r²SCAN run on Sr2Pd4Zn3Ge in P-4m2 finished: Pd 4d electron count per atom (filled states) = 9.6, mean energy of the filled palladium 4d states measured from the Fermi level = -3.17 eV, Zn 3d electron count per atom (filled states) = 10, mean energy of the filled zinc 3d states measured from the Fermi level = -7.30 eV, Ge 4s electron count per atom (filled states) = 1.6, mean energy of the filled germanium 4s states measured from the Fermi level = -8.63 eV
r²SCAN shifted to the HSE06 gap + SOC run on Tl3I2Cl in C2/c finished: refractive index along the b axis at 589 nm = 2.63, real part of the refractive index for E ∥ c at 589 nm = 2.64, refractive index n at 589 nm for polarisation normal to (100) = 2.65
r²SCAN run on La2Rh3Ir2B4 in Fmmm finished: volume-normalised absorption cross-section of a small spherical particle in water over 400–700 nm = 14 μm²/μm³, volume-normalised absorption cross-section of a small spherical particle in water over 700–1350 nm = 4.0 μm²/μm³
r²SCAN shifted to the HSE06 gap run on NdAuO3 in Pbcm finished: static refractive index n(0) = 2.24, high-frequency dielectric constant ε∞ = 5.01, refractive index at 589 nm = 2.32, long-wavelength birefringence = 0.297, Δn(589 nm) = 0.347, Abbe no. = 20
r²SCAN+rVV10 run on LuBi3O4Cl4 in Amm2 finished: E_hull = 7 meV per atom, atomisation energy per atom = 4.39 eV atom⁻¹, volumetric mass density = 7.67 g/cm^3, energy of formation including the spin-orbit interaction = -1.867 eV atom⁻¹
r²SCAN+rVV10 run on PaS3 in P21/m finished: Pa 6d contribution to N(EF) in states per eV per Pa atom = 0.079, Pa 5f contribution to N(EF) in states per eV per Pa atom = 0.73, S 3p contribution to N(EF) in states per eV per S atom = 0.014
r²SCAN run on K4OsO4 in C2/m finished: abs(m_spin) on Os (SOC) = 0.78 Bohr magnetons
r²SCAN + SOC run on KSF5 in Pnma finished: VB spin splitting = 0.00 meV, valence-band spin-splitting constant = 0.00 eV Å, spin-splitting energy ΔE (CB) = 0.00 meV, spin-splitting coefficient αCB = 0.00 eV Å
r²SCAN run on CaCuIn6 in P4/mmm (remark: metallic, and in good metals electrons carry most of the heat) finished: Pugh's ratio B/G = 3.10, longitudinal wave velocity = 3.31 km s⁻¹, vt = 1.57 km s⁻¹, average speed of sound = 1.77 km s⁻¹, T_Debye = 180 K, κL,min = 0.42 W/(m K)
r²SCAN run on IrPt2Zn3 in Cmmm finished: ρ × λ (worst axis) = 18.8 ×10⁻¹⁶ Ω m²
r²SCAN run on TlCuSbS3 in Cmcm finished: shortest Cu–S bond length = 2.26 Å, shortest Sb–S bond length = 2.63 Å, shortest Tl–Cu bond length = 3.25 Å
r²SCAN+U shifted to the HSE06 gap run on TlHg2UF6 in Fm-3m finished: energy at which direct absorption first reaches 10 per micrometre = 4.89 eV, absorption coefficient at 589 nm from direct transitions = 0.00 per μm, maximum theoretical PV efficiency for a 0.5-micrometer-thick absorber (direct absorption only) = 4.7 %
r²SCAN+rVV10 shifted to the HSE06 gap run on GeAt2 in R-3m finished: static refractive index n(0) = 3.10, high-frequency dielectric constant ε∞ = 9.60, refractive index at 589 nm = 3.72, long-wavelength birefringence = 0.122, Δn(589 nm) = 0.289, energy at which direct absorption first reaches 1 per micrometre = 2.07 eV
r²SCAN run on Ce3In5 in Cmcm finished: Bader partial charge averaged over Ce sites = 1.30 e, Bader partial charge averaged over In sites = -0.78 e
HSE06 run on gadolinium tantalate in P2/c finished: calculated bandgap energy = 5.7 eV
r²SCAN run on CaPd2F6 in C2/c finished: hole mass along the b-axis = 1.1 m₀, effective mass of holes in the c direction = 2.9 m₀
r²SCAN run on Co13Rh3 in P-6m2 finished: average volume per atom = 11 Å^3/atom
r²SCAN run on Gd2AgHg in Fm-3m finished: magnetic moment = 0.0 μB per atom
r²SCAN run on Ni14RhPt in Amm2 finished: average Bader volume of Ni = 10.7 Å3, average Bader volume of Rh = 13.8 Å3, average Bader volume of Pt = 15.8 Å3
r²SCAN run on AuSiAs in R3m finished: conduction-band effective mass parallel to the ab plane = 0.20 m₀, electron effective mass me* along the c direction = 0.17 m₀
r²SCAN run on Ba3Pd7B2 in R-3m finished: volume-normalised absorption cross-section of a small spherical particle in water over 400–700 nm = 15 μm²/μm³, volume-normalised absorption cross-section of a small spherical particle in water over 700–1350 nm = 7.5 μm²/μm³
r²SCAN run on LuCoGa5 in P4/mmm finished: heat of formation = -0.4 eV atom⁻¹
r²SCAN+rVV10 run on La4AuAsTe2 in P2/m finished: heat of formation = -1.6 eV atom⁻¹
r²SCAN+rVV10 run on K3HBrCl in P21/m finished: hole mass along the b-axis = 3.1 m₀, effective mass of holes at 11° to the ab-plane normal = 26 m₀